Si dangling bond with mixed Ge/O/Si backbonding near the interface of a HfO2/SiO2 stack on Si0.75Ge0.25(001) pseudomorphic to Si, 0.6 Å into the Si0.75Ge0.25 from interface 1, the upper (001) face of Si0.75Ge0.25 against SiO2, total charge -1, reaction: Si-H → bare Si + H in a nearby bond
functional: r²SCAN + harmonic transition-state theory
remark: one path at one site in one model; the bonds that change differ from those named; only H's modes are counted; no tunnelling; the same calculation in HSE06 missed its lab check
kinetic isotope effect on the reverse rate constant, kH/kD, at 125 °C: 2.6
kinetic isotope effect on the reverse rate constant, kH/kD, at 400 °C: 1.9